Relaxed structures from a DFT study of Li on Al's site next to interstitial H in AlN (P63mc)

They can include metastable forms, forms that only their symmetry keeps from distorting, and reference structures, such as a clean host or a free molecule. Many lattices were held, and may come from another functional. Learned potentials proposed many of the starting structures, and made any amorphous part.

A supercell with the defect (79 Al, 1 H, 1 Li and 80 N atoms, charge -1), relaxed in r2SCAN:
161
Lattice="-12.4285 0 0 6.2142 -5.3817 9.9579 -1.5536 13.4542 0" pbc="T T T"
Al -7.762 4.487 0.001
Al -4.662 4.482 -0.001
Al -1.557 4.488 -0.001
Al -9.319 7.167 0
Al -3.111 7.172 0
Al -6.214 12.561 0
H -12.434 12.553 1.075
N -7.765 -0.897 1.903
N -4.661 -0.892 1.902
N -1.556 -0.896 1.903
N -9.318 1.797 1.903
N -6.214 1.792 1.899
N -3.107 1.794 1.9
N -0.003 1.798 1.905
N -10.876 4.482 1.898
N -7.763 4.487 1.902
N -4.661 4.484 1.9
N -1.557 4.486 1.9
N -9.319 7.167 1.901
N -6.213 7.176 1.897
N -3.11 7.169 1.901
N 0 7.173 1.898
N -10.874 9.86 1.9
N -7.767 9.866 1.898
N -4.662 9.868 1.899
N -1.554 9.861 1.901
N -10.876 -0.898 2.091
Al -10.875 0.944 2.513
Al -7.77 0.895 2.485
Al -4.661 0.898 2.489
Al -1.552 0.896 2.486
Al -9.319 3.59 2.483
Al -6.214 3.584 2.486
Al -3.106 3.587 2.487
Al -0.004 3.59 2.486
Al -10.876 6.275 2.485
Al -7.763 6.28 2.493
Al -4.664 6.278 2.493
Al -1.553 6.278 2.487
Al -9.322 8.964 2.479
Al -6.214 8.969 2.489
Al -3.107 8.966 2.48
Al 0 8.97 2.484
Al -10.835 11.635 2.511
Al -1.595 11.635 2.513
Al -7.765 11.663 2.482
Al -4.663 11.664 2.483
N -9.315 -1.798 4.406
N -6.213 -1.791 4.383
N -3.108 -1.791 4.383
N -0.007 -1.798 4.408
N -7.768 0.897 4.39
N -4.66 0.897 4.39
N -1.553 0.898 4.391
N 1.553 0.905 4.408
N -9.323 3.589 4.383
N -6.214 3.584 4.38
N -3.104 3.587 4.385
N -0.001 3.591 4.39
N -7.763 6.28 4.391
N -4.664 6.279 4.391
N -1.552 6.277 4.383
N 1.552 6.277 4.382
N -9.323 8.969 4.377
N -6.214 8.966 4.389
N -3.106 8.969 4.377
N 0 8.969 4.389
Al -7.763 -0.896 4.985
Al -4.661 -0.899 4.98
Al -1.559 -0.896 4.986
Al 1.553 -0.898 4.985
Al -9.318 1.799 4.985
Al -6.214 1.794 4.98
Al -3.107 1.794 4.98
Al -0.004 1.799 4.986
Al -7.766 4.482 4.973
Al -4.661 4.48 4.974
Al -1.555 4.487 4.981
Al 1.555 4.486 4.98
Al -9.323 7.177 4.972
Al -6.214 7.176 5.009
Al -3.106 7.177 4.973
Al 0 7.174 4.979
Al -7.771 9.867 4.971
Al -4.657 9.868 4.971
Al -1.555 9.859 4.985
Al 1.556 9.86 4.984
N -6.228 -3.579 6.855
N -3.093 -3.578 6.856
N 0.002 -3.59 6.881
N 3.106 -3.589 6.881
N -7.768 -0.894 6.881
N -4.66 -0.9 6.879
N -1.553 -0.894 6.882
N 1.553 -0.897 6.882
N -6.214 1.789 6.878
N -3.106 1.79 6.878
N -0.001 1.797 6.883
N 3.107 1.793 6.881
N -7.769 4.467 6.857
N -4.659 4.466 6.857
N -1.555 4.485 6.88
N 1.555 4.486 6.88
N -9.335 7.182 6.856
N -6.214 7.176 6.914
N -3.094 7.182 6.856
N 0 7.175 6.875
Al -6.216 -1.798 7.476
Al -3.105 -1.797 7.477
Al -0.001 -1.797 7.47
Al 3.108 -1.796 7.469
Al -7.767 0.898 7.472
Al -4.661 0.894 7.471
Al -1.554 0.897 7.473
Al 1.554 0.898 7.47
Al -6.214 3.59 7.469
Al -3.11 3.586 7.477
Al 0 3.593 7.473
Al 3.111 3.588 7.478
Al -7.799 6.26 7.479
Al -4.628 6.259 7.479
Al -1.555 6.283 7.476
Al 1.555 6.284 7.476
Al -6.214 9.008 7.478
Al -3.112 8.966 7.47
Al 0 8.967 7.472
Al 3.112 8.966 7.47
N -4.661 -4.351 9.318
N -7.878 6.214 9.318
N -4.55 6.212 9.318
Li -6.214 7.178 9.274
N -1.55 -4.482 9.367
N 1.554 -4.479 9.37
N 4.657 -4.481 9.368
N -6.231 -1.776 9.372
N -3.09 -1.775 9.373
N 0.003 -1.795 9.369
N 3.104 -1.792 9.369
N -4.661 0.893 9.369
N -1.546 0.897 9.37
N 1.551 0.892 9.369
N 4.657 0.899 9.371
N -6.214 3.58 9.366
N -3.098 3.563 9.373
N 0.001 3.59 9.37
N 3.098 3.566 9.374
N -1.536 6.285 9.372
N 1.536 6.286 9.372
Al -6.193 -3.597 9.944
Al -3.128 -3.597 9.943
Al -4.659 4.506 9.941
Al 4.659 4.508 9.942
Al -3.129 7.162 9.943
Al 3.129 7.163 9.943
Al -0.005 -3.592 9.954
Al 3.112 -3.59 9.955
Al -4.662 -0.907 9.951
Al -6.214 1.798 9.954
Al 0.002 1.798 9.956
Al -1.559 4.49 9.951
Al 1.559 4.492 9.952
